Calculated properties

According to SevenNet-l3i5 (machine-learned potential), pyrite-type PtP2 [Pa-3] has an energy of formation of -0.71 eV/atom.
According to GGA-PBEsol, CNNbTi [P4/mmm] has an energy of formation of -1.20 eV/atom.
At the SevenNet-0 (machine-learned potential) level, a 2D form of TiO₂ (titanium oxide) shows an energy of formation of -2.95 eV/atom.
As measured, CSi (P63mc) has a formation enthalpy of -65.2 kJ/mol, or -0.338 eV/atom (6H, 298 K). At the DFT-LDA level, 6H-CSi [P6₃mc] (initially P63mc, polymorph 1) shows an energy of formation of -0.28 eV/atom.
According to SCAN, O₆Si₂Sn [C222] (remark: doubtful: it includes the strain energy of another functional's geometry) has an energy of formation of -2.49 eV/atom.
According to SevenNet-0 (machine-learned potential), GaAlO3 [R-3] has an energy of formation of -2.45 eV/atom.
According to PET-OMAD-S+D3(BJ) (machine-learned potential), NaCaP (sodium calcium phosphide) [P6̄2m] has an energy of formation of -0.88 eV/atom.
According to rev-vdW-DF2, MoSSe₃Sn [P3m1] (remark: doubtful: it relaxed to a cell whose proportions differ from the given one's by over 8%) has an energy of formation of -0.30 eV/atom.